DFT results

- rhombohedral Ti₃Bi₂ (R3̄m, No. 166): DFT (PBEsol) elastic constant C33 145.9 GPa, elastic constant C44 50.51 GPa, Poisson's ratio (Hill average) 0.308, longitudinal speed of sound in a polycrystal 3.962 km/s, transverse speed of sound in a polycrystal 2.086 km/s, elastic Debye temperature 253.2 K